Simulation summary

PtCdH6 in R-3 by LDA (remark: doubtful: it includes the strain energy of another functional's geometry) → formation enthalpy -0.05 eV per atom
Pb2HgSTe2 in P-3m1 by PBEsol → formation enthalpy -0.28 eV per atom